Computed values

With DFT-r2SCAN, we obtain for Hf4CoPd in P4/mmm an E_form of -0.4 eV per atom.